Q: What does DFT-PBEsol give for Bi₂Sb₂P₃Br₃ (No. 8)?
A: The mean first-shell distance at the Br site is 2.818 angstrom.

Task: estimate the DFT-PBE result for Sb4Bi3Br3 (C2/m).
Answer: mean first-shell distance at the Br site 3.080 angstrom